Calculated properties

wurtzite aluminum nitride, Cr incorporated on the Al sublattice (Cr$_\text{Al}$), charge +1, spin 1, about C3v symmetry, nucleus: Cr with 4 N at 1.86 to 1.89 Å, part of the defect and with the most spin by r2SCAN on HSE06 geometries (remark: not checked against measurements) -> eQV_zz/h at the ⁵³Cr nucleus -0.81 MHz